- N-vacancy defect near the interface between Al2O3 and GaN(0001), 1.5 Å into the GaN from interface 1, the Ga face, (0001), of GaN against Al2O3, total charge +2, reaction: H in the N vacancy → the vacancy + H on a nearby anion: HSE06 + transition-state theory with a kT/h prefactor (remark: one path at one site in one model; more than one step, with one saddle converged; not checked against measurements) log10(kf/s⁻¹) with zero-point energy correction at 125 °C -1.5, log10(kf/s⁻¹) with zero-point energy correction at 400 °C 4.6, log10(k_rev/s⁻¹) with zero-point energy correction at 125 °C 1.1, log10(k_rev/s⁻¹) with zero-point energy correction at 400 °C 6.2
- amorphous indium zinc oxide with an atomic In:Zn ratio of 1:3, O atom (bonded to 3 In and 1 Zn; to 3 In and 2 Zn without the defect; 3.04 Å from the defect) at interstitial H (charge +1; as a hydroxyl; nearest metals Zn at 2.4 Å, Zn at 2.4 Å, Zn at 2.5 Å, Zn at 2.9 Å and Zn at 2.9 Å): r2SCAN meta-GGA (remark: such values missed their lab check; a learned potential made the glass) ¹⁷O quadrupole coupling constant (C_Q) 4.43 MHz, η (EFG) 0.54